YPd6Sb (space group P4/mmm) (uniaxially strained by -2.4% along [001]) was studied in DFT (PBEsol), where its density of states N(E) averaged over approximately EF ± 0.2 eV equals 0.376 states/eV per atom, its total energy per atom referenced to zero strain equals 3.788 meV per atom and its σ_uniaxial (tensile > 0) equals -2.917 GPa.
Within AK13, Ba5SnS6 (space group C2/m) (remark: doubtful) is found to have an electron effective mass m* of 0.66 m0.
Within r2SCAN meta-GGA, TiAlCr2N4 (space group Pmm2) (at 4.5 GPa) is found to have a magnetization M of 0.63 Bohr magnetons per atom.
Within DFT-LDA, TaS (space group P6_3/mmc) is found to have a calculated band-gap energy of 0.00 eV.
Within HSE06 hybrid DFT, Ag2HgSiSe2Te2 (space group Pm) (uniaxially strained by -1.2% along [001]) is found to have a calculated band-gap energy of 0.58 eV.
Within EAM (force field), TiPt2Al (space group P4/mmm) (remark: doubtful: it relaxed to a cell whose proportions differ from the given one's by over 8%) is found to have a lowest optical phonon frequency at Γ (imaginary shown as negative) of 63.67 cm^-1.
Al2Ga3N3As2 (space group C2) ((001) biaxial strain, ε = +1.5%) was studied in GLLB-SC, where its calculated band-gap energy equals 1.95 eV.
In2Ga2AlSb5 (space group C222_1) ((001) biaxial strain, ε = +1%) was studied in r2SCAN meta-GGA, where its lattice constant a equals 6.374 angstrom, its cell length b equals 31.91 angstrom, its cell parameter along the c axis equals 6.245 angstrom, its density equals 5.254 g/cm³, its mean NN distance equals 2.714 angstrom and its shortest Al nearest-neighbour distance equals 2.679 angstrom.